Simulation summary

* W substituting for Ni at the Σ3 (112)[1-10] symmetric tilt grain boundary in CsCl-type NiAl, substituting on the most open Ni site, one solute atom per 0.80 nm²: r2SCAN (remark: not checked against measurements) segregation energy relative to a substitutional site in bulk NiAl (negative = favorable segregation) -0.59 eV
* Al-site Cl at the coincidence interface of NiAl(110) on O-terminated α-quartz SiO<sub>2</sub>(0001), substitutional solute on the Al sublattice at 0.3 Å from the interfacial plane, 1.74 nm² per solute, 15:8 supercell matching, rotation 30°, in-plane strain in SiO<sub>2</sub> of 2.9% and 0.8%: r2SCAN (remark: not checked against measurements; an idealized interface, with no sites tried inside the SiO2; the partner has distorted; a lower, rearranged form isn't counted; the solute relaxes over 1 Å off that site) segregation energy relative to a substitutional site in bulk NiAl (negative = favorable segregation) -3.87 eV